bare Cu(100), ordered monolayer of the thiol C6H6S (R-SH → RS* + ½ H2, R = phenyl), 5.26 molecules per nm², 2 per cell by r2SCAN+rVV10 on rev-vdW-DF2 geometries (remark: not checked against measurements) -> work function of the uncoated surface 4.66 eV